Computed values

With BEEF-vdW, we obtain for SnCu3 (#194) an electronic DOS in a window of about ±0.2 eV centered on the Fermi energy of 0.255 states/eV per atom.